With r2SCAN meta-GGA, we obtain for Ti3Nb2C5 (C2/m) a shear modulus of 211 GPa and a Young's modulus of 506 GPa.
With r2SCAN meta-GGA, we obtain for LiSmS2 (#141) a shear modulus of 34 GPa and a Young's modulus of 85 GPa.
With r2SCAN meta-GGA, we obtain for Cd4BeTe5 (#160) a shear modulus of 15 GPa and a Young's modulus of 40 GPa.
Calculations on BaCoO2 (#152) with r²SCAN+rVV10 yield a shear modulus of 31 GPa and a Young's modulus of 83 GPa.
With r2SCAN meta-GGA, we obtain for SnGe (F-43m) a shear modulus of 36 GPa and a Young's modulus of 89 GPa.
Calculations on Hg2CdTeSe2 (#36) with r²SCAN+rVV10 yield a shear modulus of 13 GPa and a Young's modulus of 35 GPa.
With r2SCAN meta-GGA, we obtain for Ga10Si2O19 (#6) a shear modulus of 49 GPa and a Young's modulus of 127 GPa.
Calculations on Ba2YV3O11 (P21/c) with r²SCAN+U yield a shear modulus of 28 GPa and a Young's modulus of 74 GPa.
Calculations on Cu(IO3)2 (#4) with r²SCAN+U yield a shear modulus of 21 GPa and a Young's modulus of 52 GPa.
With r2SCAN meta-GGA, we obtain for Cu7GaAl4 (#12) a shear modulus of 51 GPa and a Young's modulus of 134 GPa.
With r²SCAN+D4, we obtain for GeSe (#63) a shear modulus of 17 GPa and a Young's modulus of 42 GPa.
Calculations on Cu2Au5Al (#55) with r2SCAN meta-GGA yield a shear modulus of 32 GPa and a Young's modulus of 89 GPa.
With r2SCAN meta-GGA, we obtain for Ruddlesden–Popper Sr3Sn2O7 (#36) a shear modulus of 65 GPa and a Young's modulus of 169 GPa.
Calculations on RuIr2 (P-3m1) with r2SCAN meta-GGA yield a shear modulus of 241 GPa and a Young's modulus of 593 GPa.
With r2SCAN meta-GGA, we obtain for Lu3Ni2Ga4 (#174) a shear modulus of 49 GPa and a Young's modulus of 126 GPa.
With r²SCAN+U, we obtain for La4Ti3O12 (#148) a shear modulus of 79 GPa and a Young's modulus of 204 GPa.
With r2SCAN meta-GGA, we obtain for Li4As2O7 (#2) a shear modulus of 30 GPa and a Young's modulus of 75 GPa.
With r2SCAN meta-GGA, we obtain for CaNi2Si3 (#12) a shear modulus of 76 GPa and a Young's modulus of 191 GPa.
Calculations on Y3GaTe2 (#12) with r2SCAN meta-GGA yield a shear modulus of 35 GPa and a Young's modulus of 88 GPa.
Calculations on Hf5TaN6 (C2/m) with r2SCAN meta-GGA yield a shear modulus of 152 GPa and a Young's modulus of 388 GPa.
Calculations on MnCd12As23 (P1) with r²SCAN+rVV10 yield a shear modulus of 18 GPa and a Young's modulus of 47 GPa.
With r2SCAN meta-GGA, we obtain for SrRh2Ga2 (#70) a shear modulus of 34 GPa and a Young's modulus of 89 GPa.
Calculations on CuGeAsS (Pmn21) with r2SCAN meta-GGA yield a shear modulus of 40 GPa and a Young's modulus of 102 GPa.
With r²SCAN+rVV10, we obtain for CdAlSbSe (R3m) a shear modulus of 23 GPa and a Young's modulus of 61 GPa.